Computed values

1. rhombohedral Ca3N2H4 [R-3m, no. 166]: r2SCAN+rVV10 energy above competing phases 44 meV/atom